Simulation summary

crystal, symmetry, system, method, remark, result
ordered Hf₀.₅Zr₀.₅O₂, Pc, "v_{O}-Hᵢ pair, polar orthorhombic phase, Hf and Zr in alternate (001) planes, charge -3, on the O site with 2 Zr at 2.04 to 2.16 Å and 1 Hf at 2.13 Å, atom: Zr with 1 H at 2.13 Å and 6 O at 2.14 to 2.85 Å, 2.0 Å from the defect", PBEsol ΔSCF on r2SCAN geometries, "such values missed their lab check, which had only other elements; less sure, as charge may have moved towards the hole", Zr 3d binding energy shift with respect to the pristine bulk -2.71 eV
gas-phase reaction Si(nPr)(OMe)3 + NH3 → Si(nPr)(NH2)(OMe)2 + MeOH, -, -, ωB97M(2)//PBE0-D3(BJ), not checked against measurements, ΔrH(298 K) 48.2 kJ/mol
substitutional Ti on the W site in amorphous W₄N, -, site-averaged, PBEsol on r2SCAN geometries, not checked against measurements; a learned potential made the glass, "formation energy of the substitutional atom, bulk Ti and W references -0.87 eV"
boron carbide, Cm, Moᵢ defect, DD-RSH-CAM, -, Mo–B nearest-neighbour bond length for charge +2 1.93 Å; Mo–B nearest-neighbour bond length for charge +1 1.95 Å; Mo–B nearest-neighbour bond length for charge 0 1.95 Å; Mo–B nearest-neighbour bond length for charge -1 1.97 Å; Mo–B nearest-neighbour bond length for charge -2 1.96 Å; Mo–B nearest-neighbour bond length for charge -3 1.96 Å
CH₂CHCHCH(ads) → CHCHCHCH(ads) + H(ads) on TiN(100) with mixed N/Ti termination, -, -, optB88-vdW//rev-vdW-DF2, the same calculation in rev-vdW-DF2 missed its lab check, "forward barrier E_a,fwd, referenced to the adsorbed reactant 1.47 eV"
an adlayer of atomic H on Si-terminated C49-TiSi2(021) (axes a < c < b), -, 1.36 nm² cell, RPBE//rev-vdW-DF2, not checked against measurements, "adlayer formation energy per adsorbate at 0.7/nm², with gas-phase H₂ as the reference state -0.28 eV; adlayer formation energy per adsorbate at 2.2/nm², with gas-phase H₂ as the reference state -0.26 eV; adlayer formation energy per adsorbate at 3.7/nm², with gas-phase H₂ as the reference state -0.23 eV; adlayer formation energy per adsorbate at 11.1/nm², with gas-phase H₂ as the reference state -0.11 eV; adlayer formation energy per adsorbate at 13.3/nm², with gas-phase H₂ as the reference state -0.10 eV; adlayer formation energy per adsorbate at 14.7/nm², with gas-phase H₂ as the reference state -0.09 eV"
amorphous Ga-Zn oxide (Ga:Zn = 1:5), -, "O atom (bonded to 1 Ga and 3 Zn; 3.78 Å from the defect) at interstitial H (charge -1; as a hydroxyl; nearest metals Zn at 2.2 Å, Ga at 2.3 Å, Zn at 2.5 Å, Zn at 2.6 Å and Zn at 2.7 Å)", LAK on r2SCAN geometries, "such values missed their lab check; a learned potential made the glass; metals trap two of the electrons, and in HSE06 such forms are almost never as stable as charge +1; includes a lasting rearrangement of the glass", ¹⁷O quadrupolar coupling constant C_Q -1.97 MHz
the third transition state in the aqueous cleavage of the Ge-O bond of GeCl(OH)2-OGeH3 (a cluster model of GeO2) by H2O2 (keeping its O-O bond), -, "3 further explicit waters, etchant at 1 mol/L, associative path; at this point: Ge-O breaks", ωB97M-V/SMD//B3LYP-D4, -, Ge(central)–O(leaving) Wiberg index 0.15; IAO atomic charge at the Ge centre 1.59 e; IAO partial charge of the leaving oxygen atom -0.84 e
a-InGaZnO₄ (cooling rate 270 K/ps), -, "O atom (bonded to 1 In, 1 Ga and 1 Zn at 1.79 to 2.06 Å), melt-quench model no. 8, without defects", LAK on r2SCAN geometries, such values missed their lab check; a learned potential made the glass, ¹⁷O quadrupolar coupling constant C_Q 5.32 MHz
gas-phase dissociative electron attachment e⁻ + Rh(EtCp)2 → Rh(EtCp) + EtCp⁻, -, -, B2GP-PLYP-D3(BJ)//ωB97X-D3(BJ), not checked against measurements, thermodynamic threshold (T = 0 K) 2.53 eV
O on N's site in a stack of amorphous Al2O3 between TiN(001) electrodes with 5.2 more O per nm², -, "in the electrode's outer plane at interface 1, at a site bonded to 5 Ti, 8.6×10¹³ per cm²", r2SCAN meta-GGA, one site in one model; only its sign was checked against measurements, "change in electron barrier height, ΔΦ_B,n (positive = higher EWF) -0.07 eV"
gaseous SnCl2(OH), -, name: dichloro(hydroxo)tin, ωB97X-D3(BJ), -, maximum Hirshfeld net spin (α − β) at any one chlorine centre 0.15; Hirshfeld spin density on the hydroxide ligand 0.14
V_O with added N near the a-Al₂O₃/a-InGaZn₄O₇ interface, -, distance from interface 2 into the amorphous InGaZn₄O₇: 0.2 Å, HSE06 hybrid DFT, one site in one model; a lower structure may be missing; includes a wider rearrangement of the stack; not checked against measurements, "binding energy of N relative to a free N atom (positive if bound), Fermi level at the VBM of amorphous InGaZn₄O₇ 4.98 eV; N binding energy with E_F at midgap of a-InGaZn₄O₇ (free-atom reference, positive = bound) 3.74 eV"
free pair of neutral beryllium and molybdenum atoms, -, "lowest state identified, spin-unrestricted SCF", scalar-relativistic Hartree-Fock, unlike r2SCAN's, 2M_S at R = 1.4 Å 4; 2M_S at R = 1.5 Å 4; 2M_S at R = 1.8 Å 6
Si₄O₅N₂ (amorphous), -, "reaction Si-N + HF → Si-F + H-N of one molecule with one Si-N bond, one site selected as typical, initial bond length 1.71 Å, attacked Si linked to 1 O and 3 N, leaving-group N to 3 Si at 113° and 119° to the bond being broken", PBE0-D3(BJ) on r2SCAN+rVV10 geometries, "barely checked against measurements; a learned potential made the glass; probably about 0.2 eV too low, to judge by coupled cluster on molecules; the attacked bond doesn't fully break", reaction barrier measured from the free molecule and the empty glass 1.16 eV; activation energy relative to the molecule's lowest-energy state next to the bond 1.58 eV
"Ta single atom on free-standing 1L h-BN with a four-atom vacancy cluster (one N plus three neighbours) terminated by 6 H, one per rim atom", -, "adsorption configuration, supercell of 74 atoms excluding the adatom", HSE06+rVV10 on r2SCAN+rVV10 geometries, -, E_HOMO vs. vacuum level on the side with the atom -4.17 eV; ε_LUMO relative to E_vac on the atom's side -2.29 eV
gaseous ScF, -, name: scandium monofluoride, CCSD(T)//ωB97X-D3(BJ), not checked against measurements, vertical electron affinity EA_v 0.67 eV; adiabatic EA 0.76 eV; negative-ion vertical detachment energy 0.92 eV
amorphous indium-zinc oxide (1:2 In:Zn), -, "O atom (bonded to 2 In and 2 Zn at 2.07 to 2.17 Å), melt-quench model no. 1, without defects", LAK on r2SCAN geometries, such values missed their lab check; a learned potential made the glass, ¹⁷O quadrupolar coupling constant C_Q 1.73 MHz
nickel monoaluminide, Pm3̄m, "Pd in solid solution, rich conditions defined by equilibrium with the elemental solids or by vacancy formation energies falling to zero, other intermetallic or compound phases disregarded", RPBE on r2SCAN geometries, the same calculation in r2SCAN missed its lab check; this route is in doubt, "equilibrium E_a for Ni-vacancy-assisted diffusion from the ground-state site, Ni-rich 3.61 eV; activation energy for Al-vacancy-mediated diffusion at equilibrium under Ni-rich conditions, referenced to the most stable site 2.53 eV; activation energy for Ni-vacancy-mediated diffusion at equilibrium under Al-rich conditions, referenced to the most stable site 2.34 eV; equilibrium E_a for Al-vacancy-assisted diffusion from the ground-state site, Al-rich 5.43 eV"
B-doped zinc-blende Al₀.₇₅Sc₀.₂₅N (12.5% of cations replaced), -, "0 GPa, Al₃₀Sc₁₂B₆N₄₈ quasirandom supercell, single configuration", r2SCAN+rVV10, -, mean net Bader charge of Al 2.48 e; mean net Bader charge of Sc 1.88 e; mean net Bader charge of B 2.21 e; mean net Bader charge of N -2.30 e
wurtzite GaN doped with Ca on 12.5% of cation sites and charge-compensated by vacancies on 4.17% of the N sites, -, "fully relaxed, single Ga₄₂Ca₆N₄₆ SQS, single domain", r2SCAN+rVV10, "this method missed its lab check; the gap is narrow, which makes responses unsure", "piezoelectric strain coefficient d33 6.3 pm/V; piezoelectric strain coefficient d31 -2.4 pm/V; piezoelectric strain coefficient d15 -4.8 pm/V; substrate-clamped piezoelectric response d33,f along c 4.68 pm/V"
WOCl₄_ads + AlH₂_ads → WOCl₃_ads + AlH₂Cl_ads over W(110), -, -, harmonic transition-state theory on RPBE//rev-vdW-DF2, "close to its periodic image, so may depend on the cell's size; the barrier may be far too high, as the path may not begin at the reactant's lowest pose; only an estimate, as no saddle converged", "log10 of the site-normalized forward rate constant in s⁻¹ at unit coverages, 200 °C 7.3; log10 of the site-normalized forward rate constant in s⁻¹ at unit coverages, 300 °C 8.4; log10 of the site-normalized forward rate constant in s⁻¹ at unit coverages, 400 °C 9.1; log10 of the site-normalized backward rate constant in s⁻¹ at unit coverages, 300 °C -6.9"
Mg-Ti co-doped wurtzite GaN with 16.7% Mg and 16.7% Ti on the cation sites, -, "(0001) film, 0% biaxial strain, one Ga₃₂Mg₈Ti₈N₄₈ SQS", r2SCAN+rVV10, -, mean Born effective charge of gallium at right angles to the c axis 2.73 e; mean Born dynamical charge of Ga along [0001] or [001] (c axis) 2.84 e; mean Born effective charge of magnesium at right angles to the c axis 1.91 e; mean Born dynamical charge of Mg along [0001] or [001] (c axis) 2.08 e; mean Born effective charge of titanium at right angles to the c axis 3.51 e; mean Born dynamical charge of Ti along [0001] or [001] (c axis) 3.79 e
gas-phase dissociative ionization e⁻ + AlCl2(hfac) → AlCl2 + hfac⁺ (rearranged) + 2 e⁻, -, hfac: hexafluoroacetylacetonato, r2SCAN-D4//ωB97X-D3(BJ), not checked against measurements, thermodynamic threshold (T = 0 K) 15.86 eV
L10 silver antimony telluride, -, r2SCAN-optimized geometry, PBEsol + Boltzmann transport with a constant relaxation time, "the same calculation in r2SCAN missed its lab check on Hall coefficients for a constant mean free path; without dispersion, so weakly bound layers or chains may lie too far apart; the lattice has imaginary phonons at 295 K in one or more functionals; the mean Hall coefficient's sign depends on the scattering that is assumed; may not be converged", "ordinary low-field Hall coefficient R_H for B ∥ a at 295 K (negative for electrons) -0.778 ×10⁻¹⁰ m³/C; 295 K low-field ordinary Hall coefficient (B along c, electrons negative, holes positive) -1.10 ×10⁻¹⁰ m³/C; orientation-averaged normal Hall coefficient at 295 K (low field, negative for n-type conduction) -0.886 ×10⁻¹⁰ m³/C"
scission of CNH* into CN* and H* on Si-terminated MnP-type RhSi(011) (cell axes ordered b < a < c), -, -, rev-vdW-DF2, this method missed its lab check, "forward barrier E_a,fwd, referenced to the adsorbed reactant 0.95 eV"
TaRhTe₄, Pmn2₁, "crystal structure from r²SCAN, cell edges a, b, c in order of increasing length", LAK + Boltzmann transport with a constant mean free path, "the same calculation in r2SCAN missed its lab check; without dispersion, so weakly bound layers or chains may lie too far apart; its Fermi surface is small, so slight doping could change this greatly; so anisotropic that a polycrystal's value can lie far from the mean", apparent carrier conc. n_Hall at 295 K (from magnitude of avg. R_H) 0.0463 ×10²² cm⁻³; Hall mobility at 295 K normalized to a 1 nm mean free path 6.09 cm2/V·s
gas-phase EI fragmentation pathway ReOCl + e⁻ → ReO + Cl⁺ + 2e⁻, -, -, ωB97M-V//ωB97X-D3(BJ), not checked against measurements; a ground state's spin is unsure; lacks the spin-orbit correction, thermodynamic threshold (T = 0 K) 17.58 eV
1T-nickel ditelluride, -, r2SCAN-optimized geometry, r2SCAN+SOC, "without dispersion, so weakly bound layers or chains may lie too far apart", average Fermi velocity 6.31 ×10⁵ m/s
free pair of neutral tantalum and platinum atoms, -, "collision: head-on, energy: CM frame, electronic state: lowest found", scalar-relativistic LDA, "not checked against measurements; lacks spin-orbit coupling, which matters here", internuclear separation at closest approach for E = 1 eV 1.709 Å; internuclear separation at closest approach for E = 3 eV 1.672 Å; internuclear separation at closest approach for E = 10 eV 1.576 Å; internuclear separation at closest approach for E = 30 eV 1.426 Å; internuclear separation at closest approach for E = 100 eV 1.207 Å
Si (Fd-3m) with N on 1.85% of the Si sites (9.2×10²⁰ cm⁻³), -, "periodic array of neutral dopants, at the undoped r2SCAN lattice, site symmetry 3m, no spin-orbit coupling", LAK on r2SCAN geometries, "not checked against measurements; another form is close in energy, and other methods may prefer it; one dopant per cell can't show mixed charge states", number of free carriers per dopant atom in the host bands 0.00
surface step CHNC(CH₃)NC* + O* → CNC(CH₃)NC* + OH* on the (111) face of nickel, -, -, harmonic transition-state theory on r2SCAN+rVV10//rev-vdW-DF2, the same calculation in rev-vdW-DF2 missed its lab check on barriers, "log10 of the site-normalized forward rate constant in s⁻¹ at unit coverages, 200 °C 4.8; log10 of the site-normalized forward rate constant in s⁻¹ at unit coverages, 300 °C 6.4; log10 of the site-normalized forward rate constant in s⁻¹ at unit coverages, 400 °C 7.6; log10 of the site-normalized backward rate constant in s⁻¹ at unit coverages, 300 °C -0.4"